Calculated properties

C₆H₆N₂O₄S (P2₁)
functional: r2SCAN+rVV10
zz component of the S electric-field-gradient tensor in its principal axis system: 2.46 ×10²¹ V/m²
electric field gradient asymmetry η at the sulfur nucleus: 0.12
S quadrupolar coupling constant CQ (absolute value): 4.12 MHz
highest zero-field quadrupole resonance frequency of the S nuclei: 2.07 MHz